Calculated properties

| Formula | Symmetry | System | Theory | Result |
|---|---|---|---|---|
| VWB<sub>4</sub> | Immm | - | r2SCAN | heat of formation -0.43 eV atom⁻¹ |
| Ti<sub>6</sub>Si<sub>2</sub>As | P-62m | - | PET-OMAD-S (machine-learned potential) | V/N 15.4 Å3/atom |
| YLu3Al4 | Im-3m | - | r2SCAN-L | average DOS within approximately ±0.4 eV of the Fermi level 0.429 states/eV per atom; E<sub>mix</sub> (ref. YAl and LuAl, both Pm-3m) 4.549 meV per atom |
| WVTe<sub>4</sub> | R3m | on the lattice of WMoTe4 | HSEsol | net magnetization 0.17 μB/atom |